{"compound": "Ge2ZrTiO6", "space_group": "Amm2", "method": "PBE", "volume [Å³/atom]": 13.7}
{"compound": "lanthanum scandium nitride La3Sc2N5", "space_group": "C2/m", "system": "at 1.5 gigapascals", "method": "LDA", "theoretical band gap [eV]": 0.00}
{"compound": "W2MoS6", "system": "sheet, +2.4% uniaxial strain in its plane, at right angles to a shortest lattice vector, other dimensions held", "method": "GFN1-xTB (tight binding)", "energy relative to the unstrained cell [meV/atom]": 5.357, "uniaxial stress, positive in tension [N/m]": 2.304}
{"compound": "tantalum(III) nitride", "space_group": "Fm-3m", "system": "constrained to the ZrN lattice", "method": "PBEsol", "Poisson's ratio (Hill average)": 0.331, "longitudinal speed of sound in a polycrystal [km/s]": 4.725, "transverse speed of sound in a polycrystal [km/s]": 2.377, "elastic Debye temperature [K]": 348.4}
{"compound": "HfSnO4", "space_group": "P21/c", "method": "PBE", "remark": "doubtful: it includes the strain energy of another functional's geometry", "energy relative to the P-4m2 structure [meV/atom]": -53.05}
{"compound": "SiO2", "space_group": "P6222", "system": "+1% biaxial strain in the (0001) plane", "method": "Tersoff (force field)", "energy relative to the unstrained cell [meV/atom]": 0.934, "mean in-plane stress, positive in tension [GPa]": 1.047}
{"compound": "zirconium titanium oxide Zr2TiO6", "space_group": "P-3m1", "method": "r2SCAN", "lattice constant a [Å]": 3.556, "lattice constant c [Å]": 8.549, "density [g/cm³]": 5.789, "mean distance to the nearest neighbour [Å]": 2.114}
{"compound": "ZrTiC2", "space_group": "R-3m", "method": "r2SCAN+SOC", "volume [Å³/atom]": 11.6}
{"compound": "hexagonal trinickel nitride", "experiment": "a = 4.622, c = 4.306 Å; Ni3N (hexagonal, P6322): density = 7.66 g/cm³", "method": "PBE", "lattice constant a [Å]": 4.616, "lattice constant c [Å]": 4.298, "density [g/cm³]": 7.958, "mean distance to the nearest neighbour [Å]": 1.884}
{"compound": "W3Mo4", "space_group": "Fmmm", "system": "+1.6% biaxial strain in the (001) plane, other dimensions held", "method": "PBE", "density of states within about 0.2 eV of the Fermi level [states/eV per atom]": 0.578, "energy relative to the unstrained cell [meV/atom]": 15.17, "mean in-plane stress, positive in tension [GPa]": 9.466}
{"compound": "Hg4S2TeSe", "space_group": "P-4m2", "system": "+1.2% equibiaxial strain in (110)", "method": "CHGNet 0.3.0 (machine-learned potential)", "energy relative to the unstrained cell [meV/atom]": 0.448, "mean in-plane stress, positive in tension [GPa]": 0.188}
{"compound": "AlInAsSb", "space_group": "P3m1", "system": "constrained to the GaAlAsSb lattice", "method": "revPBE", "theoretical smallest direct gap [eV]": 0.245}
{"compound": "Fe3Co3Mn2 intermetallic", "space_group": "Pmmm", "system": "constrained to the Fe3Co3Pt2 lattice", "method": "PBEsol", "magnetic moment [μB/atom]": 2.16}
{"compound": "bcc titanium", "experiment": "band gap = 0 eV (β (bcc), metallic, no gap)", "method": "PBEsol", "theoretical band gap [eV]": 0.00}
{"compound": "Si6CGe5", "space_group": "P3m1", "system": "-1.5% equibiaxial strain in (0001)", "method": "GFN1-xTB (tight binding)", "volume [Å³/atom]": 20.5}
{"compound": "Ti2TaMoSe8", "space_group": "Pmm2", "system": "-2.4% biaxial strain in the (010) plane", "method": "LDA", "volume [Å³/atom]": 19.6}